First-principles data

Compound, Symmetry, System, Theory, Remark, Result, experiment
ZrSi2-type hafnium digermanide, -, "neutral boron interstitial defect, supercell size: 30 atoms, chemical potential limit: Hf-rich", PBEsol, -, formation energy 2.4 eV, -
hafnium(IV) oxide, -, "(100) film, around 10 Å in thickness", PBE, -, calculated smallest direct gap 4.235 eV, -
MoNbS4, Pmma, "sheet, number of layers: 1", PBE+D2, -, density of states within about 0.2 eV of the Fermi level 0.487 states/eV per atom, -
Li3Al2GaS6, C2, -, r²SCAN+D3(BJ)-ATM, doubtful: it includes the strain energy of another functional's geometry, energy of mixing from LiAlS2 and LiGaS2 in the P-4m2 structure 1.615 meV/atom, -
W2Si3C5, R3m, -, BLYP, -, density of states within about 0.4 eV of the Fermi level 0.292 states/eV per atom, -
zirconium digermanide(010) surface, Cmcm, thickness t = 22.3 Å, PET-OMat-S (machine-learned potential), -, surface energy 1.2 J/m2, -
Pd4Se(001) surface, P-421c, thickness t = 5.6 Å, r²SCAN, -, surface energy 1.1 J/m2, -
STeZn2(11-20) surface, R3m, thickness t = 4.0 Å, PBEsol, -, ionization energy 5.7 eV, -
HgSe2Zn, P63mc, -, Stillinger-Weber (force field), -, shear modulus (Hill average) 22.44 GPa; Young's modulus (Hill average) 59.75 GPa; elastic constant C11 100.2 GPa; elastic constant C12 47.42 GPa; elastic constant C13 38.57 GPa; elastic constant C33 84.48 GPa, -
BiPtSb, R3, "indium substitutional on bismuth (site 1 of 2), 12.5% In-doped", r²SCAN, -, density of states within about 0.4 eV of the Fermi level 0.329 states/eV per atom, -
Cu7InO4, C2/m, "fluorine substitutional on oxygen (3-fold site), on 1 of 8 sublattice sites", revTPSS, -, calculated gap between filled and empty levels 0.000 eV, -
C49 TiSi2, Cmcm, "(001) surface, 7.2 Å film", PBE, -, surface energy 1.6 J/m2, -
Ag, Fm-3m, "(001) surface, 12.2 Å film", SCC-DFTB (tight binding), -, surface energy 1.2 J/m2, Ag (Fm-3m): mean surface energy 1.14 J/m²
Ge4SSnTe4(11-20) surface, R3m, thickness t = 6.3 Å, PBE, -, surface energy 0.3 J/m2, -
Al2As3In2P, Pm, -, LDA, -, lattice constant a 5.756 Å; lattice constant b 4.078 Å; lattice constant c 8.182 Å; β of the conventional cell 90.11 °, -
As2BeGe(11-20) surface, R3m, thickness t = 3.8 Å, RPBE, -, surface energy 0.5 J/m2, -